Calculated properties

Crystal	Space group	Theory	Shear modulus [GPa]	Modulus of elasticity [GPa]	Poisson's ratio	ρ [g cm⁻³]	Bulk modulus B [GPa]	A^U
Ba$_2$LaSbO$_6$	Fm$\bar{3}$m	r2SCAN	56.4	148	0.31	6.44	131	0.94